Simulation summary

VTaS5 (Pmm2), at 9 GPa by r²SCAN -> density of states within about 0.4 eV of the Fermi level 0.442 states/eV per atom, spin polarisation near the Fermi level 26.30 %, largest spin moment on one atom 0.678 μB